First-principles data

Pt2NiAg in #166
functional: r²SCAN
calculated bandgap energy: 0.00 eV

BaIrGa2 in #194, (10-10) surface, 7.4 Å thick film
functional: r²SCAN
calculated bandgap energy: 0.00 eV